Crystal, Symmetry, System, Theory, Remark, Result
ZrSiO4, I41/amd, "Cu migration by the interstitial mechanism, path: the lowest for long-range travel along one line, charge +1", r²SCAN, not checked against measurements, "minimum eigenvalue of ΔP_ij = P_ij(saddle) − ⟨P_ij(ground state)⟩, averaged over orientations, P being the elastic dipole tensor (positive for expansion) -0.2 eV; intermediate principal value of the saddle-point elastic dipole tensor relative to the orientation-averaged ground state (positive = expansive) 0.5 eV; largest principal value of the saddle-point elastic dipole tensor relative to the orientationally averaged ground-state dipole tensor (positive for lattice expansion) 0.7 eV"
P in place of one Si atom 5.1 Å below the Si-terminated C49-TiSi2(021) surface, -, axes a < c < b, rev-vdW-DF2, the real surface would probably be partly covered by its own adatoms, signed vertical distance of P above the clean slab's top atoms -5.08 angstrom; distance of P from the ideal lattice position 0.01 angstrom; nearest-neighbor P–Si distance 2.53 angstrom; nearest-neighbor P–Ti distance 2.61 angstrom; Bader charge on P -1.03 e; Δr_max (host atoms) 0.05 angstrom
a-SiO2 between two TaN(001) contacts (4.0 extra O/nm²), -, O atom (bonded to 2 Si at 1.59 to 1.61 Å with an angle of 144°; 4.7 Å into the amorphous SiO2 from the electrode's outer plane) in a stack, r2SCAN ΔSCF, atoms' shifts narrowly missed their lab check; one small model of the interface; the oxide's binding energies are probably too high, "O 1s binding energy relative to the Fermi level, calibrated to one measured line 532.38 eV"
bare Mo(110) slab, -, "reaction MoCl5 → MoCl4* + Cl* at a full inhibitor layer of trichloro(propyl)silane (bound by Si(nPr)Cl3 → SiC3H7* + 3 Cl*; 2.0 per nm²), less one molecule per cell,, surface cell area 1.54 nm²", r2SCAN+rVV10, "an unconfirmed saddle; the inhibitors move aside, over an unknown barrier; the reference layer relaxed to a lower form", "shorter reacting Mo–Cl bond distance at the saddle point 2.46 angstrom; transition-state Mo-Cl distance of the reacting pairs, longer of the two 2.90 angstrom; transition-state Mo–Mo separation at the reaction centre 2.74 angstrom"
the reaction BF* → B* + F* on Ru(0001), -, -, optB88-vdW//rev-vdW-DF2, not checked against measurements, Δ_rE for separately adsorbed species 1.33 eV
free-standing (101) slab of tetragonal (P42/nmc) HfO2 with 6 cation layers, -, "indexed using lattice parameters 3.6, 3.6 and 5.2 Å, nothing adsorbed, 1 Ca-for-Hf substitution(s) with 1 O vacancy per 45 Å² cell, dopants at the film center", LDA on r2SCAN+rVV10 geometries, not checked against measurements; the doped film is only metastable, solution energy (taking up rock-salt CaO and giving off monoclinic HfO2) 0.064 eV per Ca; size of the change in the vacuum-level discontinuity caused by doping 0.22 eV
tetragonal PbTiO3, P4mm, Ta on Pb's site, DD-RSH-CAM, -, photoluminescence linewidth at room temperature for recombination of a valence-band hole with the defect in charge state +2 0.62 eV
"free-standing pristine monolayer 1H-WSe2, at 2% biaxial tension", -, -, r2SCAN+rVV10, -, energy of the highest occupied state referenced to the vacuum level -5.44 eV; LUMO energy relative to the vacuum level -3.98 eV